DFT results

optB88-vdW run on VCo (110) (Pm-3m, #221), thickness t = 6.1 Å finished: work function = 4.4 eV
PBEsol run on Cu3Ca2, (10-10) slab, ~11 Å thick, outermost Ca replaced by Li finished: work function = 3.6 eV
BEEF-vdW run on AlNiYb (10-10) (P-62m, #189), thickness t = 5.7 Å finished: work function = 3.1 eV
r2SCAN run on Al2Au2Zr (100) (P4/nmm, #129), thickness t = 6.1 Å finished: work function = 4.4 eV
HSE06 run on RhNb, (001) slab, ~11 Å thick, outermost Nb replaced by Zr finished: work function = 4.1 eV
LDA run on Cu3Ag5 (100) (C2/m, #12), thickness t = 13.5 Å finished: work function = 4.6 eV
r2SCAN run on Sn4NiCo (11-20) (R-3m, #166), thickness t = 8.7 Å finished: work function = 4.6 eV
HSE06 run on Sn5GaMg4 (110) (P4/mmm, #123), thickness t = 4.7 Å finished: work function = 4.2 eV